Simulation summary

At the r2SCAN + SOC level, holes in the valence band of monoclinic BaSb2 (P21/m) (remark: The undoped crystal's own electrons and holes change the coefficient by 10 μV/K or more up to 10²⁰ per cm³ at 300 K, up to 10²⁰ at 600 K and up to 10²⁰ at 900 K, and the second set's often at heavier doping and lower temperature too. Those values, of which some even have their sign reversed, hang on the overlap, and on giving electrons and holes the same relaxation time. r2SCAN can close a real gap) shows a highest power factor over relaxation time (300 K) of 5.4 ×10¹⁰ W/(m K² s), a highest power factor over relaxation time (600 K) of 11 ×10¹⁰ W/(m K² s) and a highest power factor over relaxation time (900 K) of 12 ×10¹⁰ W/(m K² s).

According to hybrid DFT (HSE06), tetragonal Cs2PdCl4 (P4/mmm) has an electronic permittivity of 2.55, a refractive index of 1.60, a birefringence of 0.110, a reflectance below the gap of 0.053 and an electronic polarisability of 20.5 Å³ per formula unit. Experimentally, Cs2PdCl4 (phase not stated) has a refractive index of 1.72 (at 589 nm, in the basal plane).